Computed values

crystal, symmetry, system, functional, remark, density of states within about 0.2 eV of the Fermi level [states/eV per atom]
ordered P2S1.5Se1.5, Cm, ε_biax = -2.4% in the (001) plane, PBE+D3(BJ), doubtful, 0.072